* α-cristobalite SiO2 (101) with silanol number αOH = 4.9 nm⁻² (single silanols), surface O atom (bonded to H and Si, and to Ru of the adsorbate; level with the adsorbate-free surface's top heavy atom) beside the adsorbed product of the step O-Ru(EtCp)* + O3 → O-Ru(EtCpO3)* (earlier: Ru(EtCp)(dmpd) binds at O-H and loses dmpd as Hdmpd; dmpd = 2,4-dimethylpentadienyl), at a coverage of 0.61/nm²: PBEsol ΔSCF on r²SCAN+rVV10 geometries (remark: its lab check passed, but had no case like this; the product may have lower forms) core-level O 1s binding energy (from the vacuum level of the adsorbate-free surface, calibrated to one measured line) 538.90 eV, core-level O 1s binding-energy shift (relative to the substrate's own line) 0.96 eV
* monoclinic HfO2(001) hydroxylated to 7.6 bridged OH groups/nm², O atom (in Cl2HHfO; bonded to H and Hf, and to Hf of the surface) of the adsorbed product of the step O-HfCl3* + H2O → O-HfCl2(OH)* + HCl (earlier: HfCl4 binds at O-H and loses Cl as HCl), at a coverage of 0.95/nm²: HSE06 ΔSCF on r²SCAN+rVV10 geometries (remark: its lab check passed, but had no case like this; the product may have lower forms) core-level O 1s binding energy (from the vacuum level of the adsorbate-free surface, calibrated to one measured line) 537.25 eV, core-level O 1s binding-energy shift (relative to the substrate's own line) 1.93 eV